{"formula": "alpha-cristobalite SiO2(101) initially bearing 4.9 × 10¹⁴ F/cm², with one O replaced by 2 F at each of 2.5 × 10¹⁴ sites/cm²", "case": "1.63 nm² cell", "xc": "RPBE//r2SCAN+rVV10", "ΔV_vac relative to the unmodified surface, referenced to the bulk-like potential in the slab interior [eV]": 0.08}
{"formula": "rearranged F-containing amorphous HfO2 after adsorption of 5.0 HF/nm²", "case": "1.20 nm² cell", "xc": "rev-vdW-DF2//r2SCAN+rVV10", "remark": "a rebuilt layer, which a real surface needn't reach; one patch of a glass that a learned potential made", "ΔV_vac relative to the unmodified surface, referenced to the bulk-like potential in the slab interior [eV]": -0.11}
{"formula": "initially bare InP(110), after adsorbing 8.2 F per nm²", "case": "1.47 nm² cell", "xc": "HSE06//r2SCAN+rVV10", "remark": "a rebuilt layer, which a real surface needn't reach; r2SCAN+rVV10 missed its lab check on level shifts", "ΔV_vac relative to the unmodified surface, referenced to the bulk-like potential in the slab interior [eV]": 1.18}
{"formula": "AlN(10-10), with one NH2 on each top Al and one H on each top N, after adsorbing 4.3 HCl per nm²", "case": "0.93 nm² cell", "xc": "RPBE//r2SCAN+rVV10", "ΔV_vac relative to the unmodified surface, referenced to the bulk-like potential in the slab interior [eV]": 2.94}